First-principles data

r2SCAN+rVV10 predicts that a loss peak (mostly the O-H stretch of OH bonded to Hf and Si) in the infrared difference spectrum (after less before, reacting groups only, field normal to the surface, 20 cm-1 line width) of the step O-Hf(OMe)3* + H2O → O-Hf(OH)(OMe)2* + MeOH (earlier: Hf(OMe)4 monomer binds at O-H and loses OMe as MeOH) on α-cristobalite SiO2(101) with 4.9 single silanols per nm² (1.6 nm² cell) (remark: such values missed their lab check in r2SCAN+rVV10; the product may have lower forms) has a harmonic wavenumber of 3681 cm-1.